hydroxylated m-HfO<sub>2</sub>(001) at a bridging OH coverage of 7.6 nm⁻², O atom (in C7H12HfNO; bonded to H and Hf, and to Hf of the surface) of the adsorbed product of the step O-Hf(C5H5)(NMe2)2* + H2O → O-Hf(C5H5)(NMe2)(OH)* + HNMe2 (earlier: HfCp(NMe2)3 binds at O-H and loses NMe2 as HNMe2), 0.95 nm⁻² coverage
functional: PBEsol ΔSCF on r2SCAN+rVV10 geometries
remark: its lab check passed, but had no case like this; the product may have lower forms
O 1s core ionization energy (relative to the vacuum level of the surface with no adsorbate, calibrated using one experimental peak): 536.82 eV
O 1s chemical shift referenced to the substrate's own O 1s line: 1.42 eV